DFT results

## Al3 B5 N8 [Pmm2, No. 25], at a pressure of 1 GPa
r2SCAN results
theoretical smallest direct gap: 3.252 eV